r2SCAN+rVV10 gives C12H8Cl2N4Pd (P2_1/c, No. 14) a Bader volume averaged over Pd sites of 17.1 Å^3, a Bader volume averaged over C sites of 10.2 Å^3, a Bader volume averaged over N sites of 17.6 Å^3, a Bader volume averaged over H sites of 5.6 Å^3 and a Bader volume averaged over Cl sites of 28.9 Å^3.

r2SCAN gives EuCu4As2 (R-3m, No. 166) a Bader volume averaged over Eu sites of 19.3 Å^3, a Bader volume averaged over Cu sites of 12.6 Å^3 and a Bader volume averaged over As sites of 21.9 Å^3.

r2SCAN gives YAgSi (Pnma) a Bader volume averaged over Y sites of 15.7 Å^3, a Bader volume averaged over Ag sites of 21.0 Å^3 and a Bader volume averaged over Si sites of 23.5 Å^3.

r2SCAN predicts that TaCoSi (P2_1/m, No. 11) has a Bader volume averaged over Ta sites of 13.4 Å^3, a Bader volume averaged over Co sites of 12.1 Å^3 and a Bader volume averaged over Si sites of 13.7 Å^3.